Calculated properties

With PBE+D3(BJ), we obtain for Sb substituting for Se (site 2 of 4) in WMoSe4 (space group P-3m1) (1 in 24) (remark: doubtful) a total spin magnetic moment of the cell of 0.138 μ_B and a maximum atom-resolved spin moment of 0.020 μ_B.